Simulation summary

crystal, space group, method, remark, result
GaNiRuZr, F-43m, r2SCAN, -, cell volume per atom 14.8 Å³ per atom
HgCd3Mg2Se6, P3m1, PBEsol, -, formation energy from the elements -0.72 eV per atom
BaCaZn2Sn2, P-3m1, HSE06, -, cell volume per atom 28.2 Å³ per atom
Cu2RhPt, Cmmm, HSE06, -, density of states within about 0.2 eV of the Fermi energy 0.762 states/eV per atom; avg. Fermi velocity vF 4.348 10⁵ m/s
GaCuMg4, I422, PET-OMat-S (machine-learned potential), -, lowest optical phonon frequency at Γ (imaginary shown as negative) 118.1 cm-1
BaMg2P2O8, R-3, PBEsol, -, reciprocal of the direction-averaged inverse hole effective mass 2.064 mₑ; Hill shear modulus 52.02 GPa; VRH Young's modulus 126.1 GPa; c11 206.6 GPa; c12 64.20 GPa
Pb6SSe5, C2/m, PBEsol, without LO-TO splitting, highest-frequency Γ mode without LO–TO splitting 167 cm-1
LaScOTe2, P4/nmm, HSE06, doubtful, calculated band gap Eg 0.22 eV